Simulation summary

bare Rh(111), surface Rh atom (bonded to 9 Rh, and to F of the adsorbate; level with the adsorbate-free surface's top heavy atom; one of 6 alike) beside reacted F2 (split into 2 × F (on Rh)), coverage 1.01 per nm²
functional: RPBE ΔSCF on r2SCAN+rVV10 geometries
remark: its lab check passed, but had no case like this; other products may be lower
EB(Rh 3d5/2) (EF = 0, calibrated to one experimental line): 306.83 eV
Rh 3d5/2 core-level shift with respect to the substrate line: -0.39 eV